Relaxed structures from a DFT study of one CO molecule in amorphous GeS2

They can include metastable forms, forms that only their symmetry keeps from distorting, and reference structures, such as a clean host or a free molecule. Many lattices were held, and may come from another functional. Learned potentials proposed many of the starting structures, and made any amorphous part.

A cell of the film with one added CO (1 C, 34 Ge, 1 O and 68 S atoms), relaxed in r2SCAN+rVV10:
104
Lattice="14.2272 -0.506 -0.2694 -0.4962 14.2241 -0.0402 -0.2698 -0.0432 13.937" pbc="T T T"
Ge 9.976 1.583 0.115
Ge 12.74 3.409 0.124
Ge 6.936 1.357 0.329
Ge 2.563 8.952 0.287
S 13.506 1.409 0.748
S 8.612 10.051 0.686
S 4.823 1.406 0.93
S -0.06 5.486 1.084
S 8.678 6.275 1.106
S 11.725 12.418 1.115
S 10.887 3.439 1.336
S 11.822 8.698 1.326
Ge 11.024 6.137 1.466
S 5.771 8.061 1.534
S 5.634 11.801 1.667
S 8.438 1.026 1.839
Ge 7.995 8.2 1.847
S 5.448 4.853 1.978
S 2.72 9.552 2.42
Ge 12.051 10.682 2.419
Ge -0.491 13.615 2.412
Ge 4.916 9.838 2.512
Ge 4.589 2.904 2.577
S 2.38 2.579 2.697
S -0.076 11.494 3.248
S 2.129 6.177 3.66
S 11.431 6.18 3.775
Ge 6.016 12.192 3.807
S 13.685 3.302 3.957
S 8.346 8.417 4.03
S 8.17 12.645 4.022
S 12.278 -0.038 4.064
Ge 6.242 4.83 4.089
Ge 1.675 4.061 4.197
S 10.808 10.598 4.282
S 8.426 4.619 4.388
S 4.66 13.803 4.512
S 5.563 2.762 4.564
Ge 9.48 6.586 4.639
S 5.424 10.211 4.647
C -0.341 8.871 5.086
Ge 13.268 1.589 5.317
S 5.456 6.495 5.359
Ge 11.495 12.382 5.392
Ge 3.273 6.107 5.573
O 13.529 8.716 5.84
S 8.297 1.251 6.083
Ge 8.153 13.266 6.142
S 2.624 4.061 6.221
S 13.375 11.912 6.489
S 0.859 1.259 6.591
S 11.58 2.257 6.596
Ge 4.811 13.398 6.692
S 9.563 7.374 6.763
S 13.075 5.754 6.928
S 2.546 7.747 6.914
S 2.898 12.333 7.01
S 10.08 12.729 7.099
S 6.595 12.183 7.303
S 13.565 13.671 7.504
S 7.01 4.022 7.63
Ge 7.196 1.826 7.91
Ge 12.439 3.848 7.899
S 5.131 0.961 8.028
Ge 11.254 6.561 7.95
S 5.782 8.282 8.259
Ge 3.808 7.414 8.713
S 10.708 4.66 9.041
S 3.833 5.23 9.135
S 0.861 10.996 9.208
Ge 2.734 12.204 9.22
S -0.131 3.314 9.252
S 12.047 8.192 9.303
S 8.637 9.234 9.398
Ge 5.938 4.6 9.503
S 8.49 1.336 9.693
S 4.696 11.502 10.044
Ge 6.942 7.995 10.128
S 2.68 -0.115 10.283
S 2.705 8.352 10.401
S 5.23 2.857 10.728
S 7.361 5.857 10.68
Ge 10.388 8.753 10.684
S 0.222 11.151 11.145
S 13.386 -0.121 11.188
Ge 7.056 1.746 11.319
Ge -0.255 4.096 11.307
S 0.112 6.269 11.258
Ge 4.176 9.742 11.29
Ge 0.513 13.338 11.504
S 11.93 3.289 11.912
S 6.066 8.834 11.99
S 10.946 10.494 11.996
S 9.826 7.35 12.334
S 6.541 -0.07 12.483
S 1.377 3.11 12.464
S 7.78 2.992 13.087
Ge 0.202 1.337 13.188
S 3.33 10.58 13.165
Ge 0.604 6.664 13.379
Ge 10.132 9.185 13.612
S 1.042 13.839 13.646
S 0.136 8.814 13.698
S 2.802 6.771 13.809

A cell of the film with one added CO (1 C, 34 Ge, 1 O and 68 S atoms), relaxed in r2SCAN+rVV10:
104
Lattice="14.2272 -0.506 -0.2694 -0.4962 14.2241 -0.0402 -0.2698 -0.0432 13.937" pbc="T T T"
Ge 9.927 1.469 0.135
Ge 12.797 3.187 0.197
Ge 2.484 8.907 0.188
Ge 6.837 1.49 0.268
S 8.556 10.103 0.734
O 10.817 12.686 0.699
S 13.681 1.211 0.794
S 4.75 1.5 0.969
C 10.521 13.749 0.984
S -0.106 5.402 1.099
S 8.678 6.367 1.141
S 11.823 8.614 1.25
S 10.944 3.174 1.402
S 5.724 8.117 1.549
Ge 11.019 6.148 1.552
S 5.504 11.876 1.618
S 8.312 1.024 1.784
Ge 7.952 8.261 1.91
S 5.421 4.932 2.002
S -0.315 12.145 2.111
S 2.659 9.464 2.375
Ge 4.86 9.906 2.478
Ge 4.543 2.995 2.613
S 2.338 2.662 2.731
Ge 12.571 10.182 2.779
S 2.094 6.268 3.617
S 10.72 10.94 3.748
Ge 1.203 11.377 3.725
Ge 5.943 12.276 3.751
S 13.611 3.477 3.902
S 11.401 6.3 3.86
S 12.021 0.21 3.964
S 8.102 12.696 3.959
Ge 6.203 4.925 4.117
S 8.305 8.517 4.088
Ge 1.607 4.168 4.187
S 8.39 4.718 4.396
S -0.255 9.65 4.375
S 4.658 13.925 4.462
S 5.509 2.869 4.609
S 5.328 10.305 4.61
Ge 9.435 6.681 4.702
Ge 11.436 12.536 5.119
Ge 13.112 1.74 5.206
S 5.405 6.598 5.366
Ge 3.214 6.221 5.543
S 13.394 11.977 6.037
S 8.305 1.297 6.068
Ge 8.145 13.308 6.092
S 2.532 4.197 6.221
S 0.743 1.378 6.385
S 11.51 2.429 6.581
Ge 4.808 13.468 6.635
S 9.499 7.419 6.844
S 2.492 7.894 6.85
S 2.931 12.314 6.87
S 10.093 12.658 6.927
S 13.058 5.883 6.99
S 13.57 13.657 7.217
S 6.581 12.24 7.256
S 6.995 4.083 7.569
Ge 7.175 1.885 7.881
Ge 12.434 3.943 7.926
S 5.104 1.014 7.98
Ge 11.218 6.632 8.017
S 5.719 8.443 8.24
Ge 3.75 7.537 8.649
S 3.797 5.349 9.027
S 10.728 4.73 9.127
S 0.772 11.023 9.055
Ge 2.651 12.222 9.062
S -0.171 3.308 9.232
Ge 5.892 4.694 9.415
S 11.993 8.275 9.367
S 8.58 9.363 9.431
S 8.425 1.441 9.699
S 2.568 -0.055 10.006
S 4.565 11.582 10.044
Ge 6.876 8.1 10.103
S 2.617 8.402 10.363
S 5.133 2.954 10.597
S 7.314 5.954 10.597
Ge 10.318 8.836 10.721
S 0.286 11.146 11.043
S 13.427 -0.152 11.206
Ge 6.95 1.886 11.292
Ge -0.271 4.014 11.319
S 0.006 6.205 11.272
Ge 4.08 9.792 11.255
Ge 0.569 13.343 11.388
S 11.966 3.078 11.981
S 5.973 8.901 11.97
S 10.888 10.566 12.047
S 6.381 0.067 12.428
S 1.419 3.097 12.438
S 9.726 7.43 12.355
S 7.621 3.134 13.055
Ge 0.339 1.262 13.175
S 3.251 10.576 13.17
Ge 0.527 6.58 13.381
S 1.279 13.821 13.459
S 0.063 8.752 13.649
Ge 10.067 9.247 13.651
S 2.743 6.732 13.777

A cell of the film with one added CO (1 C, 34 Ge, 1 O and 68 S atoms), relaxed in r2SCAN+rVV10:
104
Lattice="14.2272 -0.506 -0.2694 -0.4962 14.2241 -0.0402 -0.2698 -0.0432 13.937" pbc="T T T"
Ge 9.874 1.566 0.096
Ge 12.776 3.215 0.182
Ge 2.512 8.913 0.192
Ge 6.814 1.484 0.314
S 8.637 10.079 0.717
S 13.556 1.197 0.774
S 4.715 1.556 0.95
S -0.088 5.4 1.085
S 8.684 6.34 1.157
S 11.879 8.581 1.325
S 10.9 3.286 1.363
S 5.767 8.138 1.539
Ge 11.032 6.104 1.561
S 5.534 11.89 1.631
S 8.304 1.093 1.821
Ge 7.998 8.256 1.908
S 5.393 4.965 2.017
S -0.313 12.17 2.121
S 2.689 9.476 2.376
Ge 4.89 9.914 2.483
Ge 4.507 3.03 2.62
S 2.303 2.697 2.732
Ge 12.586 10.203 2.805
S 2.057 6.307 3.634
S 10.722 10.97 3.74
Ge 1.215 11.422 3.728
Ge 5.953 12.288 3.769
S 12.023 0.215 3.931
S 13.582 3.49 3.889
S 11.398 6.231 3.875
S 8.106 12.729 3.976
Ge 6.178 4.945 4.13
S 8.338 8.513 4.086
Ge 1.572 4.203 4.192
S 8.361 4.717 4.421
S -0.23 9.702 4.419
S 4.663 13.936 4.479
S 5.47 2.891 4.615
S 5.348 10.312 4.62
Ge 9.443 6.664 4.708
Ge 11.432 12.564 5.117
Ge 13.095 1.742 5.185
S 5.38 6.624 5.37
Ge 3.189 6.252 5.554
S 8.286 1.337 6.072
S 13.385 12.005 6.05
Ge 8.146 13.349 6.103
S 2.498 4.229 6.228
S 0.735 1.4 6.368
S 11.502 2.416 6.577
Ge 4.807 13.488 6.654
S 9.523 7.419 6.842
S 2.504 7.926 6.88
S 2.931 12.338 6.886
S 10.098 12.711 6.934
S 13.075 5.855 6.978
S 13.567 13.692 7.221
S 6.591 12.28 7.283
S 6.968 4.117 7.592
Ge 7.152 1.919 7.882
Ge 12.437 3.922 7.917
S 5.088 1.042 7.992
Ge 11.242 6.617 8.007
S 5.761 8.436 8.259
Ge 3.776 7.554 8.666
S 10.732 4.721 9.114
S 3.794 5.366 9.053
S 0.785 11.032 9.057
Ge 2.658 12.237 9.08
S -0.175 3.289 9.233
S 12.05 8.237 9.363
Ge 5.887 4.715 9.454
S 8.665 9.296 9.451
S 8.413 1.47 9.692
S 2.57 -0.047 10.038
S 4.586 11.608 10.04
Ge 6.912 8.105 10.131
S 2.653 8.431 10.378
S 5.145 2.992 10.683
S 7.308 5.956 10.65
Ge 10.399 8.772 10.753
S 0.29 11.147 11.043
O 8.92 12.864 10.978
C 8.038 12.162 11.128
S 13.388 -0.172 11.181
Ge 6.955 1.875 11.3
Ge -0.277 4.013 11.315
S 0.067 6.195 11.255
Ge 4.118 9.822 11.266
Ge 0.547 13.347 11.392
S 11.942 3.141 11.967
S 6.01 8.933 11.983
S 11.033 10.473 12.088
S 9.801 7.368 12.387
S 6.34 0.081 12.456
S 1.374 3.063 12.46
S 7.717 3.08 13.077
Ge 0.254 1.243 13.18
S 3.274 10.592 13.179
Ge 0.559 6.58 13.372
S 1.211 13.819 13.479
S 0.092 8.751 13.639
Ge 10.161 9.183 13.686
S 2.773 6.737 13.779

A cell of the film with one added CO (1 C, 34 Ge, 1 O and 68 S atoms), relaxed in r2SCAN+rVV10:
104
Lattice="14.2272 -0.506 -0.2694 -0.4962 14.2241 -0.0402 -0.2698 -0.0432 13.937" pbc="T T T"
Ge 9.934 1.529 0.184
Ge 12.749 3.27 0.245
Ge 6.882 1.411 0.335
Ge 2.581 8.883 0.327
S 8.574 10.102 0.66
S 13.535 1.25 0.803
S 4.767 1.516 0.919
S 8.679 6.303 1.08
S 12.612 12.057 1.107
S -0.102 5.419 1.183
S 11.695 8.623 1.311
S 10.881 3.321 1.427
Ge 11.02 6.124 1.463
S 5.798 8.096 1.516
Ge 0.543 11.556 1.473
S 5.587 11.862 1.667
Ge 8.018 8.232 1.822
S 8.336 1.065 1.886
S 5.439 4.942 1.987
S 2.8 9.451 2.48
Ge 4.975 9.865 2.51
Ge 4.552 3.007 2.575
Ge 12.199 10.482 2.58
S 2.339 2.72 2.651
C 1.114 13.169 2.946
S -0.02 10.458 3.518
S 2.068 6.266 3.681
S 11.432 6.226 3.781
Ge 6.006 12.251 3.806
O 1.305 13.845 3.837
S 12.106 0.115 4.047
S 13.623 3.399 3.952
S 8.363 8.466 4.003
S 8.151 12.714 4.021
Ge 6.221 4.903 4.101
Ge 1.614 4.144 4.2
S 10.711 10.75 4.19
S 8.404 4.675 4.389
S 4.67 13.866 4.521
S 5.521 2.838 4.564
Ge 9.48 6.632 4.637
S 5.461 10.257 4.645
Ge 13.128 1.69 5.3
Ge 11.454 12.52 5.315
S 5.422 6.562 5.372
Ge 3.234 6.176 5.579
S 8.278 1.282 6.088
S 2.586 4.123 6.212
Ge 8.147 13.301 6.153
S 13.402 12.004 6.254
S 0.733 1.408 6.593
S 11.491 2.405 6.624
Ge 4.804 13.425 6.695
S 9.514 7.41 6.769
S 13.041 5.856 6.941
S 2.498 7.799 6.935
S 2.915 12.299 6.958
S 10.075 12.722 7.082
S 6.588 12.216 7.312
S 13.535 13.69 7.418
S 7.002 4.044 7.634
Ge 7.178 1.848 7.916
Ge 12.41 3.95 7.934
S 5.108 0.987 8.027
Ge 11.22 6.644 7.968
S 5.726 8.346 8.27
Ge 3.767 7.444 8.724
S 10.718 4.772 9.126
S 3.816 5.256 9.117
S 0.79 11.017 9.197
Ge 2.678 12.2 9.16
S -0.183 3.383 9.292
S 12.012 8.296 9.29
S 8.591 9.311 9.384
Ge 5.924 4.636 9.499
S 8.467 1.346 9.7
S 2.634 -0.072 10.138
Ge 6.915 8.048 10.119
S 4.606 11.529 10.085
S 2.655 8.346 10.431
S 5.223 2.896 10.732
S 7.345 5.908 10.66
Ge 10.346 8.829 10.667
S 13.406 -0.131 11.205
S 0.305 11.172 11.183
Ge 7.042 1.775 11.33
Ge 4.126 9.74 11.309
Ge -0.335 4.116 11.365
S -0.042 6.305 11.373
Ge 0.56 13.379 11.461
S 11.901 3.193 12.03
S 6.039 8.869 11.988
S 10.937 10.54 12.001
S 9.767 7.406 12.289
S 6.486 -0.029 12.5
S 1.336 3.16 12.486
S 7.793 3.002 13.097
Ge 0.226 1.341 13.199
S 3.315 10.535 13.221
Ge 0.54 6.609 13.48
S 1.206 13.935 13.549
Ge 10.085 9.224 13.59
S 2.758 6.7 13.832
S 0.134 8.787 13.808

A cell of the film with one added CO (1 C, 34 Ge, 1 O and 68 S atoms), relaxed in r2SCAN+rVV10:
104
Lattice="14.2272 -0.506 -0.2694 -0.4962 14.2241 -0.0402 -0.2698 -0.0432 13.937" pbc="T T T"
Ge 2.43 8.803 0.119
Ge 6.954 1.457 0.252
Ge 10.011 1.42 0.44
Ge 12.71 3.195 0.47
S 4.81 1.65 0.677
S 8.553 10.201 0.725
S 13.581 1.181 0.955
S 8.695 6.449 1.113
S -0.124 5.4 1.234
S 11.812 8.663 1.249
S 5.734 8.154 1.479
Ge 11.025 6.185 1.576
S 5.354 11.896 1.64
S 10.891 3.222 1.722
S 5.456 4.98 1.911
Ge 7.955 8.339 1.878
S 8.212 1.05 1.95
S -0.271 12.14 2.019
S 2.603 9.359 2.313
Ge 4.618 3.002 2.449
Ge 4.785 9.879 2.441
S 2.415 2.611 2.605
Ge 12.604 10.229 2.748
S 2.195 6.198 3.575
Ge 1.273 11.37 3.608
S 10.75 11.036 3.658
Ge 5.836 12.225 3.779
S 11.431 6.441 3.881
S 8.022 12.531 3.94
S 12.058 0.249 3.991
S 13.731 3.528 4.033
Ge 6.329 4.87 3.983
Ge 1.733 4.083 4.124
S 8.302 8.591 4.054
S 8.513 4.748 4.293
S 5.724 2.76 4.362
S -0.236 9.737 4.386
S 4.607 13.892 4.545
S 5.193 10.244 4.592
Ge 9.437 6.761 4.682
Ge 11.462 12.559 5.111
Ge 13.071 1.794 5.283
S 5.574 6.51 5.299
Ge 3.398 6.114 5.447
S 8.274 1.145 5.989
S 2.886 4.016 6.028
S 13.418 12.028 6.054
Ge 8.122 13.165 6.06
S 11.317 2.495 6.464
S 0.636 1.482 6.616
S 2.64 7.769 6.749
Ge 4.81 13.438 6.717
S 9.38 7.503 6.828
S 10.081 12.568 6.899
S 2.888 12.364 6.965
S 12.828 5.829 7.075
S 6.559 12.145 7.274
S 13.465 13.661 7.312
S 7.226 3.975 7.499
Ge 7.309 1.784 7.872
Ge 12.08 3.915 8.003
S 5.218 0.984 8.089
Ge 11.032 6.687 8.074
S 5.791 8.538 8.158
O 1.094 4.766 8.346
Ge 3.893 7.499 8.574
C 1.382 5.76 8.822
S 4.145 5.323 8.99
S 13.239 2.464 9.237
S 10.436 4.82 9.188
S 0.738 11.051 9.169
Ge 2.614 12.251 9.158
Ge 6.246 4.713 9.357
S 11.933 8.315 9.362
S 8.591 9.595 9.463
S 8.665 1.319 9.62
Ge 6.953 8.203 10.015
S 2.523 -0.022 10.099
S 4.539 11.604 10.114
S 2.659 8.34 10.235
S 7.627 6.098 10.422
S 5.534 3.047 10.688
Ge 10.315 8.977 10.737
Ge 13.567 3.437 11.191
Ge 4.076 9.727 11.203
S 0.254 11.185 11.156
Ge 7.294 1.822 11.282
S 13.326 -0.214 11.36
S -0.343 6.134 11.351
Ge 0.534 13.385 11.498
S 5.96 8.806 11.908
S 10.92 10.682 12.08
S 11.675 3.127 12.322
S 6.61 0.031 12.401
S 9.725 7.554 12.353
S 1.15 3.136 12.479
S 8.049 2.968 13.103
S 3.227 10.461 13.13
Ge 0.212 1.269 13.311
Ge 0.4 6.499 13.404
S 0.001 8.69 13.611
S 1.258 13.917 13.552
S 2.64 6.62 13.67
Ge 10.076 9.349 13.662

A cell of the film with one added CO (1 C, 34 Ge, 1 O and 68 S atoms), relaxed in r2SCAN+rVV10:
104
Lattice="14.2272 -0.506 -0.2694 -0.4962 14.2241 -0.0402 -0.2698 -0.0432 13.937" pbc="T T T"
Ge 2.429 8.847 0.125
Ge 6.846 1.542 0.252
Ge 9.91 1.539 0.292
Ge 12.702 3.223 0.33
S 4.716 1.68 0.773
S 8.572 10.223 0.754
S 13.466 1.182 0.888
S -0.11 5.403 1.109
S 8.683 6.477 1.133
S 11.843 8.692 1.266
S 5.728 8.206 1.486
S 10.861 3.309 1.558
Ge 11.018 6.21 1.574
S 5.363 11.952 1.636
S 8.188 1.126 1.885
S 5.404 5.023 1.944
Ge 7.948 8.369 1.904
S -0.337 12.221 2.152
S 2.588 9.442 2.306
Ge 4.776 9.94 2.438
Ge 4.527 3.073 2.518
S 2.324 2.705 2.666
Ge 12.56 10.245 2.81
S 2.091 6.314 3.554
S 10.703 11.007 3.749
Ge 1.21 11.412 3.71
Ge 5.833 12.291 3.776
S 11.943 0.264 3.939
S 13.596 3.565 3.885
S 11.393 6.42 3.885
S 8.016 12.621 3.936
Ge 6.222 4.967 4.042
Ge 1.597 4.214 4.128
S 8.262 8.607 4.088
S 8.411 4.804 4.34
S -0.266 9.725 4.417
S 5.548 2.889 4.486
S 5.193 10.308 4.588
S 4.599 13.951 4.552
Ge 9.415 6.784 4.702
Ge 11.421 12.602 5.116
Ge 12.999 1.832 5.165
S 5.433 6.627 5.31
Ge 3.242 6.265 5.463
S 8.261 1.226 5.996
S 13.396 12.086 6.03
S 2.581 4.236 6.131
Ge 8.113 13.245 6.061
S 0.623 1.528 6.392
S 11.326 2.552 6.443
Ge 4.806 13.484 6.722
S 9.497 7.558 6.836
S 2.539 7.934 6.785
S 10.067 12.66 6.919
S 2.882 12.413 6.977
S 13.004 5.864 7.12
S 14.029 -0.463 7.265
S 6.562 12.2 7.266
S 7.171 4.044 7.475
Ge 7.277 1.858 7.87
Ge 12.185 3.949 7.95
S 5.207 1.024 8.096
Ge 11.149 6.705 8.065
S 5.806 8.654 8.137
Ge 3.883 7.652 8.532
O 2.52 2.567 8.81
S 4.09 5.472 8.863
S 13.415 2.504 9.107
S 10.518 4.824 9.127
S 0.734 11.045 9.116
Ge 2.628 12.223 9.169
Ge 6.163 4.809 9.306
S 11.981 8.323 9.408
C 2.142 3.39 9.502
S 8.62 9.637 9.476
S 8.599 1.447 9.657
Ge 6.957 8.262 9.997
S 4.58 11.579 10.072
S 2.561 -0.118 10.23
S 2.667 8.393 10.248
S 7.614 6.145 10.341
S 5.418 3.168 10.647
Ge 10.331 8.984 10.752
Ge 13.714 3.415 11.104
S 0.208 11.098 11.095
S -0.043 6.075 11.201
Ge 4.094 9.759 11.232
S 13.302 -0.269 11.292
Ge 7.165 1.942 11.268
Ge 0.487 13.283 11.519
S 5.974 8.815 11.913
S 10.939 10.683 12.103
S 11.755 3.18 12.151
S 6.461 0.152 12.377
S 9.716 7.566 12.367
S 1.185 3.011 12.495
S 7.895 3.092 13.093
S 3.22 10.516 13.132
Ge 0.136 1.192 13.287
Ge 0.486 6.5 13.308
S 0.018 8.674 13.538
S 1.132 13.805 13.6
S 2.706 6.679 13.691
Ge 10.087 9.355 13.685

A cell of the film with one added CO (1 C, 34 Ge, 1 O and 68 S atoms), relaxed in r2SCAN+rVV10:
104
Lattice="13.929 0.1517 0.3745 0.147 13.489 0.2666 0.3714 0.2651 14.7419" pbc="T T T"
Ge 8.672 6.308 0.552
S 8.388 0.398 0.706
Ge 6.363 1.238 0.765
S 12.108 2.061 0.929
S 3.205 2.702 0.927
S 1.249 10.736 0.873
S 9.994 7.8 1.555
S 4.708 5.688 1.74
Ge 2.662 6.588 1.734
S 13.172 8.274 2.114
S 8.266 5.018 2.337
Ge 0.934 9.322 2.548
S 1.132 0.756 2.635
S 1.283 5.093 2.66
Ge 12.865 1.038 2.78
S 11.8 4.973 2.828
S 11.95 12.581 2.781
S 5.921 1.806 2.881
Ge 9.977 6.212 3.137
S 2.855 8.324 3.101
Ge 13.371 6.437 3.338
S 7.211 8.829 3.406
S 4.848 11.699 4.149
S 10.768 9.756 4.226
S 8.136 12.432 4.293
S 6.05 7.483 4.442
S 0.53 10.462 4.409
Ge 6.161 13.487 4.417
S 3.149 3.005 4.526
Ge 12.359 11.276 4.538
Ge 6.811 10.677 4.589
Ge 1.395 1.648 4.671
S 12.037 1.818 4.725
S 9.64 6.722 5.281
S 13.504 3.063 5.424
S 13.333 7.089 5.466
Ge 11.367 8.112 5.585
S 5.769 0.949 6.164
S 2.064 13.352 6.153
S 5.5 4.669 6.254
S 11.956 12.369 6.404
Ge 3.43 3.855 6.563
Ge 6.192 8.118 6.613
S 7.172 10.088 6.711
S 1.936 5.501 6.8
Ge 3.73 0.522 6.995
S 4.057 8.616 7.093
S 11.427 8.607 7.749
S 9.578 3.909 7.922
Ge 11.736 10.797 7.98
S 7.415 6.95 8.088
Ge 3.026 6.957 8.111
S 3.207 2.353 8.19
Ge 6.05 5.222 8.337
S 4.315 12.158 8.378
S 11.939 0.884 8.563
S 9.883 11.26 9.086
S 1.368 8.014 9.194
S 13.592 10.97 9.252
S 8.201 0.594 9.389
S 12.79 4.591 9.358
Ge 8.492 2.78 9.515
S 4.294 5.829 9.539
S 6.448 3.579 9.787
Ge 10.632 4.655 9.756
Ge 10.413 13.287 9.856
Ge 2.856 11.912 10.053
Ge 13.277 12.982 10.149
S 9.854 6.65 10.364
S 1.345 13.566 10.412
S 1.722 4.727 10.513
Ge 2.409 9.507 10.509
S 4.45 8.751 10.89
S 9.876 3.123 11.208
Ge 13.522 4.691 11.477
S 7.363 10.221 11.728
S 11.635 12.918 11.72
S 4.204 12.343 11.831
S 3.743 2.206 12.002
Ge 5.18 10.374 12.212
S 12.982 2.649 12.272
Ge 2.748 4.166 12.386
S 12.988 6.65 12.427
Ge 10.758 6.801 12.397
S 1.217 9.855 12.39
S 4.435 5.51 12.921
S 10.454 8.95 12.954
Ge 8.307 9.328 13.558
S 10.052 5.253 13.831
Ge 8.851 12.729 13.859
S 1.172 4.335 13.974
S 1.491 0.518 14.059
Ge 3.559 1.424 14.069
Ge 14.138 2.5 14.191
Ge 2.54 9.556 14.175
S 7.268 7.507 14.303
S 4.744 9.944 14.342
S 6.926 3.473 14.433
S 2.157 7.399 14.505
C 10.9 12.111 14.499
O 11.832 11.5 14.72
Ge 4.971 4.456 14.819
S 5.411 13.538 14.832
S 8.292 10.852 15.156

A cell of the film with one added CO (1 C, 34 Ge, 1 O and 68 S atoms), relaxed in r2SCAN+rVV10:
104
Lattice="13.929 0.1517 0.3745 0.147 13.489 0.2666 0.3714 0.2651 14.7419" pbc="T T T"
S 8.257 0.428 0.313
Ge 8.759 6.295 0.483
Ge 6.314 1.289 0.719
S 12.027 2.145 0.998
S 3.115 2.831 1.019
S 1.454 10.848 0.984
S 10.045 7.815 1.511
S 4.72 5.814 1.734
Ge 2.681 6.707 1.827
S 13.18 8.411 2.156
S 8.32 5.02 2.278
S 1.061 0.76 2.647
Ge 0.937 9.441 2.626
S 1.286 5.196 2.69
Ge 12.792 1.091 2.814
S 6.007 1.866 2.862
S 11.861 5.049 2.851
S 11.81 12.661 2.857
Ge 9.997 6.241 3.097
S 2.81 8.398 3.269
Ge 13.386 6.556 3.365
S 7.184 8.845 3.359
S 4.862 11.739 4.138
S 8.151 12.433 4.211
S 10.718 9.81 4.255
S 6.025 7.507 4.41
Ge 6.196 13.523 4.352
S 3.121 3.006 4.499
S 0.445 10.611 4.48
Ge 6.819 10.693 4.554
Ge 12.253 11.373 4.608
Ge 1.377 1.646 4.674
S 12.011 1.839 4.795
S 9.621 6.741 5.24
S 13.5 3.052 5.503
S 13.32 7.19 5.502
Ge 11.322 8.143 5.582
S 5.813 1.005 6.099
S 2.114 13.337 6.125
S 5.453 4.707 6.174
Ge 3.413 3.85 6.534
S 11.681 12.405 6.523
Ge 6.209 8.102 6.591
S 7.198 10.074 6.675
S 1.924 5.49 6.846
Ge 3.802 0.521 6.938
S 4.081 8.582 7.149
S 9.597 3.88 7.788
S 11.282 8.603 7.76
S 7.432 6.894 8.04
Ge 11.626 10.773 8.024
S 3.228 2.323 8.151
Ge 3.077 6.897 8.163
S 4.465 12.11 8.225
Ge 6.072 5.15 8.265
S 8.369 0.429 8.927
S 13.739 10.83 9.016
S 11.973 0.753 9.32
Ge 8.516 2.61 9.282
S 12.74 4.437 9.302
S 1.466 7.919 9.353
S 6.449 3.371 9.548
S 4.352 5.724 9.541
S 10.138 10.986 9.623
Ge 10.573 4.574 9.682
Ge 13.74 12.852 9.711
Ge 3.152 11.783 9.985
S 9.842 6.569 10.33
S 1.581 13.436 10.307
S 1.711 4.522 10.447
Ge 10.242 13.091 10.372
Ge 2.569 9.433 10.581
S 4.577 8.637 10.979
S 9.782 2.999 11.066
Ge 13.502 4.569 11.405
S 7.498 10.068 11.615
S 4.473 12.308 11.728
S 3.759 2.197 12.127
Ge 5.364 10.311 12.209
S 12.878 2.601 12.313
S 13.048 6.576 12.268
Ge 10.826 6.735 12.333
Ge 2.693 4.135 12.391
S 1.398 9.978 12.426
S 10.403 13.144 12.514
S 4.304 5.563 12.93
S 10.638 8.872 12.903
Ge 8.14 12.852 13.431
Ge 8.515 9.356 13.497
S 10.166 5.202 13.808
S 1.099 4.356 13.952
S 1.406 0.569 14.101
Ge 3.457 1.496 14.211
Ge 14.035 2.531 14.228
S 7.414 7.532 14.207
Ge 2.685 9.656 14.249
S 6.802 3.542 14.403
S 4.901 10.006 14.362
C 12.801 12.136 14.439
S 2.187 7.534 14.599
O 12.446 11.069 14.611
Ge 4.881 4.547 14.845
S 8.616 11.009 14.897
S 5.216 13.578 15.049

A cell of the film with one added CO (1 C, 34 Ge, 1 O and 68 S atoms), relaxed in r2SCAN+rVV10:
104
Lattice="13.929 0.1517 0.3745 0.147 13.489 0.2666 0.3714 0.2651 14.7419" pbc="T T T"
S 8.295 0.472 0.314
Ge 8.75 6.314 0.502
Ge 6.329 1.292 0.696
S 1.323 10.821 0.929
S 12.071 2.139 1.01
S 3.124 2.819 0.986
S 10.03 7.809 1.564
S 4.696 5.815 1.718
Ge 2.649 6.692 1.796
S 13.146 8.373 2.166
S 8.285 5.023 2.273
S 1.125 0.732 2.625
Ge 0.904 9.423 2.605
S 1.271 5.182 2.694
Ge 12.853 1.048 2.799
S 5.962 1.842 2.834
S 11.862 12.625 2.821
S 11.826 5.014 2.894
Ge 9.965 6.214 3.134
S 2.803 8.406 3.208
S 7.169 8.816 3.341
Ge 13.36 6.525 3.382
S 4.859 11.723 4.124
S 8.15 12.409 4.161
S 10.708 9.81 4.27
Ge 6.2 13.503 4.33
S 6.019 7.487 4.412
S 3.172 3.008 4.48
S 0.445 10.579 4.474
Ge 6.816 10.675 4.521
Ge 1.442 1.631 4.648
Ge 12.261 11.36 4.605
S 12.092 1.786 4.791
C 8.922 3.161 4.757
O 8.692 2.073 4.994
S 9.601 6.738 5.274
S 13.564 3.029 5.478
S 13.302 7.173 5.516
Ge 11.306 8.137 5.595
S 5.837 0.979 6.085
S 2.152 13.323 6.11
S 5.505 4.692 6.187
Ge 3.456 3.847 6.519
S 11.717 12.403 6.525
Ge 6.22 8.105 6.585
S 7.21 10.077 6.645
S 1.961 5.489 6.805
Ge 3.83 0.511 6.932
S 4.094 8.597 7.141
S 11.275 8.605 7.773
S 9.589 3.903 7.872
Ge 11.599 10.777 8.035
S 3.253 2.321 8.135
Ge 3.085 6.907 8.135
S 7.438 6.917 8.058
Ge 6.089 5.165 8.283
S 4.489 12.117 8.253
S 8.347 0.452 9.038
S 13.677 10.82 9.103
S 11.953 0.761 9.31
S 12.723 4.466 9.337
S 1.46 7.928 9.31
Ge 8.508 2.633 9.368
S 4.347 5.739 9.528
S 6.444 3.408 9.604
S 10.071 11.012 9.591
Ge 13.716 12.858 9.742
Ge 10.565 4.602 9.76
Ge 3.139 11.791 9.986
S 1.577 13.462 10.281
S 1.713 4.546 10.437
S 9.84 6.604 10.383
Ge 10.255 13.09 10.415
Ge 2.544 9.437 10.564
S 4.555 8.65 10.976
S 9.773 3.029 11.149
Ge 13.512 4.609 11.427
S 7.472 10.092 11.65
S 4.429 12.306 11.754
S 3.77 2.209 12.091
Ge 5.328 10.312 12.233
S 12.882 2.64 12.327
S 13.069 6.623 12.284
Ge 2.714 4.151 12.368
Ge 10.847 6.788 12.374
S 1.35 9.966 12.397
S 10.5 13.055 12.554
S 4.325 5.575 12.913
S 10.648 8.928 12.942
Ge 8.209 12.878 13.434
Ge 8.513 9.39 13.526
S 10.201 5.243 13.841
S 1.125 4.375 13.938
S 1.419 0.577 14.068
Ge 3.481 1.491 14.171
Ge 14.061 2.552 14.225
S 7.418 7.553 14.209
Ge 2.622 9.638 14.227
S 6.814 3.555 14.396
S 4.838 9.989 14.377
S 2.141 7.508 14.57
Ge 4.886 4.549 14.828
S 8.604 11.039 14.931
S 5.25 13.576 14.988
